Calculated properties

B2GP-PLYP-D3(BJ)//ωB97X-D3(BJ) run on polar dissociation of an isolated NbO(NH2)2 molecule to NbO(NH2)⁺ and NH2⁻ by electron impact (remark: not checked against measurements) finished: thermochemical threshold energy at 0 K = 10.65 eV
LC-ωPBE-D3(BJ)/SMD//B3LYP-D4 run on the aqueous cleavage of the Ga-O bond of Ga(OH)2(H2O)-OGa(OH)2(H2O) (a cluster model of Ga2O3) by HF, 3 further explicit waters, etchant at 1 mol/L, a path on which the metal first binds the new group (remark: this method missed its lab check; the change with temperature is unreliable; the metal has fewer neighbors than in many solids, so may react far more easily than its film; the metal may hold too few waters; ωB97M-V's barriers on metals are below measured ones; forms with a further bridge, which can be much lower, were left out) finished: log10 of the Eyring rate per bond in s⁻¹ (80 °C, 1 mol/L of etchant) = 7.3
rev-vdW-DF2//r2SCAN+rVV10 run on alpha-cristobalite SiO2 (101) surface, single silanol coverage 4.9 /nm², reaction O-MoCl4* + AlHMe2 → O-MoHCl3* + AlMe2Cl (ligand swap with a co-reactant; following O-H* + MoCl5 → O-MoCl4* + HCl; the grafted Mo is bonded to one O of the surface), cell cross-section 1.63 nm² parallel to the surface (remark: not checked against measurements) finished: adsorption energy before reaction (negative if bound) = -1.55 eV, reaction energy (from the separated reactants to the separated products) = -0.70 eV, reaction energy (from the separated reactants to the adsorbed products, before desorption) = -1.70 eV, desorption energy of the gaseous product = 1.00 eV
DFT-LDA run on wurtzite AlN with B on 8.33% of the cation sites, (0001) film at -1% biaxial strain, one quasi-random Al44B4N48 cell, single domain (remark: the same calculation in r2SCAN+rVV10 missed its lab check) finished: piezoelectric constant d33,f of a clamped film (along its normal) = 3.29 pm/V
transition-state theory on r2SCAN+rVV10 run on clean Pt(111), reaction C5H14NSi* + H2O → SiMe3(NMe2) + OH* at a full inhibitor layer of (dimethylamino)trimethylsilane (bound by SiMe3(NMe2) → SiC5H14N* + ½ H2; 1.8 per nm²), in-plane cell area 1.67 nm², pressure of the gas 10 Pa (remark: this method missed its lab check on layers' densities and losses) finished: Arrhenius activation energy of the reaction from the adsorbed state (250 °C) = 1.34 eV, log10 of the prefactor of the reaction from the adsorbed state in s⁻¹ (250 °C) = 11.2, log10 of the rate constant of the reaction from the adsorbed state in s⁻¹ (250 °C) = -1.8, log10 of the reverse rate constant in s⁻¹ (250 °C) = 6.4, Arrhenius activation energy of desorption of the gaseous product (250 °C) = 1.18 eV, log10 of the prefactor of desorption of the gaseous product in s⁻¹ (250 °C) = 19.0
GGA-PBEsol run on Ti/Si(100)-p(2×2) (single adatom, clean surface with buckled dimers) (remark: the same calculation in r2SCAN+rVV10 missed its lab check on barriers; assumes that the spin changes freely along the path) finished: hopping diffusion barrier in the easiest direction = 1.808 eV
r2SCAN+rVV10 run on wurtzite Al0.67Sc0.33N with Ge on 6.25% of the cation sites and compensating vacancies on 2.08% of the cation sites, stress-free, one quasi-random Al28Sc16Ge3N48 cell (remark: this method missed its lab check) finished: electromechanical coupling kt² = 20.9 %
LAK on r2SCAN geometries run on non-crystalline Ga2O3, O atom (bonded to 3 Ga; 3.95 Å from the defect) at interstitial H (charge +1; as a hydroxyl; nearest metals Ga at 2.5 Å, Ga at 2.6 Å, Ga at 2.6 Å, Ga at 3.2 Å and Ga at 3.3 Å) (remark: such values missed their lab check; a learned potential made the glass) finished: quadrupole coupling C_Q of ¹⁷O = 4.36 MHz